With DFT-PBEsol, we obtain for Al3NiPt4 (space group I4/mmm) (remark: doubtful: the cell and its end members may not have kept one structure) a ΔH_mix relative to NiPt (P4/mmm) and AlPt (P4/mmm) of -111.5 meV atom⁻¹.